Simulation summary

Task: estimate the r2SCAN+rVV10 result for layered hexagonal (held flat) Zn0.67Mg0.33O with In on 8.33% of the cation sites and compensating vacancies on 4.17% of the cation sites (stress-free, one quasi-random Zn26Mg16In4O48 cell).
Answer: ECN of Zn 4.6, mean bond distance of Zn to its bonded neighbours 2.036 Å, ECN of Mg 4.7, mean bond distance of Mg to its bonded neighbours 2.024 Å, ECN of In 4.7 and mean bond distance of In to its bonded neighbours 2.105 Å